DFT results

compound & space group & method & electron band mass [mₑ] \\
\hline
Sc$_2$Se$_3$ & Pnma, No. 62 & mBEEF & 0.55 \\